First-principles data

Task: estimate the r²SCAN result for V2SiC (space group P63/mmc).
Answer: mean imaginary dielectric constant ε₂ due to interband transitions at wavelengths of 800 to 2500 nm 33